- Ta substituting on the Al site at the (211) twin interface in the θ phase CuAl2, substituting on the most compressed Al site, one solute atom per 0.74 nm²: DFT-r2SCAN (remark: not checked against measurements) bulk-to-segregation-site energy difference for the solute, substitutional in bulk CuAl2 as reference (negative = exothermic segregation) 0.12 eV
- Ag substituting for Al at the coincidence interface of Al-terminated θ-CuAl2(001) with two sheets of graphene, substituting for Al 1.4 Å from the interface plane, one solute atom per 1.08 nm², matched at 3:20 surface cells, rotated by 15°, graphene strained by 3.5% and -0.4%: r2SCAN+rVV10 (remark: not checked against measurements; an idealized interface, with no sites tried inside the graphene) bulk-to-segregation-site energy difference for the solute, substitutional in bulk CuAl2 as reference (negative = exothermic segregation) -0.26 eV
- Al substituting for Cu at the coincidence interface of Al-terminated θ-CuAl2(001) with N-terminated WC-type TaN(0001), one antisite atom per 1.08 nm², matched at 3:15 surface cells, rotated by 15°, TaN strained by 0.1% and -3.7%: DFT-PBEsol (remark: not checked against measurements; an idealized interface, with no sites tried inside the TaN) minimum segregation energy over all sites, relative to a substitutional site in bulk CuAl2 (negative if bound) -0.74 eV